## Fe3CdSn (R3m), -1.5% biaxial strain in the (0001) plane
GGA-PBE results
strain normal to the (0001) plane: 0.813 %

## Sn3Ge3N8 (P-6)
PET-OMAD-S+D3(BJ) (machine-learned potential) results
bulk modulus: 99 GPa